DFT results

KEuCu2Te4 (P4mm) / r²SCAN+rVV10 / theoretical band-gap energy (incl. SOC) 0.00 eV
rubidium strontium ytterbium arsenide (Rb2SrYbAs2) (No. 115) / DFT (r2SCAN) / r2SCAN band gap without spin-orbit coupling 0.12 eV
RhIr4 intermetallic (No. 166) / DFT (r2SCAN) / elastic modulus c11 687 GPa / elastic modulus c12 213 GPa / elastic modulus c13 184 GPa / elastic modulus c33 703 GPa / elastic modulus c44 202 GPa / elastic modulus c14 -40.2 GPa
Sr6PdAg5 intermetallic (No. 65) / DFT (r2SCAN) / λ_dip (reflectance) 720 nm / dip reflectance 40 %
KSnAsTe3 (No. 11) / r²SCAN+rVV10 / number of 5p electrons per tellurium atom in filled states 4.4 / normalized first moment of the occupied Te 5p projected density of states about the VBM -2.78 eV
potassium manganese vanadium fluoride (K2MnVF6) (No. 225) / r²SCAN+U / E_f -3.05 eV/atom
LaSbTe (No. 62) / r²SCAN+rVV10 / Sb–Sb nearest-neighbor distance 2.90 Å / minimum La–Te interatomic distance 3.29 Å
PtPb4 (P4/nbm) / DFT (r2SCAN) / Vzz(Pb) -10.2 ×10²¹ V/m² / EFG asymmetry parameter η at the Pb site 0.96
alluaudite NaMnFe2(PO4)3 / r²SCAN+U / minimum P–O interatomic distance 1.52 Å / minimum Fe–O interatomic distance 1.90 Å / minimum Mn–O interatomic distance 2.17 Å / minimum Na–O interatomic distance 2.34 Å
zirconium copper arsenide (ZrCuAs2) (No. 139) / DFT (r2SCAN) / plasma energy ħω_p 4.72 eV / √⟨v_F²⟩ 6.82 ×10⁵ m/s / product of electrical resistivity ρ and carrier mean free path λ 16.4 ×10⁻¹⁶ Ω m² / minimum plasma frequency 2.82 eV / ωp,max 5.43 eV / ρ0λ along the best axis 12.7 ×10⁻¹⁶ Ω m²
Pd2Cu5Ag2 intermetallic (No. 12) / DFT (r2SCAN) / number of 4d electrons per palladium atom in filled states 9.5 / occupied Pd 4d band center relative to the Fermi level -2.71 eV / number of 3d electrons per copper atom in filled states 9.8 / occupied Cu 3d band center relative to the Fermi level -2.55 eV / number of 4d electrons per silver atom in filled states 9.8 / occupied Ag 4d band center relative to the Fermi level -5.03 eV
Zr3WMn8 intermetallic (No. 1) / DFT (r2SCAN) / zirconium 4d density of states at the Fermi energy per eV per zirconium atom 0.85 / tungsten 5d density of states at the Fermi energy per eV per tungsten atom 1.25 / manganese 3d density of states at the Fermi energy per eV per manganese atom 0.61
Sc5MgIn4 intermetallic (No. 47) / DFT (r2SCAN) / electronic DOS at the Fermi energy 0.55 per eV per atom
Ba2PtAg3In4 intermetallic (No. 115) / DFT (r2SCAN) / real part of the dielectric function at 633 nm -11 / imaginary part of the dielectric function at 633 nm 11
copper rhodium sulfide (CuRhS2) (No. 160) / DFT (r2SCAN) / cell volume per atom 16.2 Å³/atom
silver bismuth ruthenium oxide (AgBi2RuO8) (No. 65) / DFT (r2SCAN) / E_f -0.82 eV/atom
cesium thallium fluoride (Cs5TlF6) (No. 12) / DFT (r2SCAN) / n-type DOS effective mass 3.5 m_e / NC (300 K) 1.6e+20 cm⁻³ / energy difference between the first and second conduction bands 0.18 eV / hole mass 8.8 m_e / mh* (DOS) 13 m_e / hole effective density of states (Nv) at 300 K 1.2e+21 cm⁻³
ZrPdIn5 intermetallic (No. 123) / DFT (r2SCAN) / L* (CIELAB colour) 81 / a* coordinate in CIELAB color space -2 / colour coordinate b* 0.00 / C* (CIELAB color) 2
Zr3AuAl3 intermetallic (No. 63) / DFT (r2SCAN) / cell volume per atom 19.2 Å³/atom
cesium copper sulfide (CsCuS) (No. 62) / r²SCAN+rVV10 / E_f -0.89 eV/atom
C18H17Cl2NO5 (P1) / r²SCAN+rVV10 / elastic modulus c44 6.1 GPa / elastic modulus c55 8.1 GPa / elastic modulus c66 5.2 GPa / elastic modulus c14 -0.9 GPa / elastic modulus c15 1.0 GPa / elastic modulus c16 0.5 GPa
Fe2NiPt3 intermetallic (No. 123) / DFT (r2SCAN) / bulk resistivity times mean free path along the axis where the product is largest 13.8 ×10⁻¹⁶ Ω m² / transport spin polarization 44 %
indium aluminum chromium oxide (InAlCr2O6) (No. 146) / r²SCAN+U / mean Bader atomic volume of indium 11.3 Å3 / mean Bader atomic volume of aluminum 3.3 Å3 / mean Bader atomic volume of chromium 7.8 Å3 / mean Bader atomic volume of oxygen 11.8 Å3
GdTb(PO4)2 (I-4m2) / r²SCAN shifted to the HSE06 gap / no(589 nm) 1.68 / n (E ∥ c, λ = 589 nm) 1.75